1. CaZrO3 in R-3c: rigid-ion Morse (force field) lowest zone-center optical phonon frequency (negative if imaginary) -102.5 cm⁻¹
2. Ba3Fe2S6 in I4/mmm: r2SCAN (remark: not the ground state) total magnetic moment per atom 0.83 μB/atom